Compound; Case; Theory; Remark; Result
InGaZnO4 (amorphous, low density, 4.75 g/cm³); "O atom (bonded to 1 Ga and 2 Zn; 3.77 Å from the defect) at an O vacancy (charge 0; the missing O was bonded to 3 In; nearest metals In at 1.7 Å, In at 1.9 Å, In at 2.0 Å, Zn at 3.1 Å and Zn at 3.4 Å)"; LAK on r2SCAN geometries; "such values missed their lab check; a learned potential made the glass; the sign means little, as η is near 1"; ¹⁷O quadrupolar coupling constant C_Q 4.21 MHz
amorphous SiO2 with 4.1 OH per nm²; "tetrakis(tert-butoxo)hafnium adsorbed on a full inhibitor layer of butylphosphonic acid (bound by BuPO3H2 + OH* → PC4H10O3* + H2O; 3.4 per nm²), less one molecule per cell,, 1.45 nm² cell"; r2SCAN+rVV10; "not checked against measurements; one patch of a glass that a learned potential made; the slab has a lower form"; adsorption energy for molecular (undissociated) adsorption, negative if favourable -1.21 eV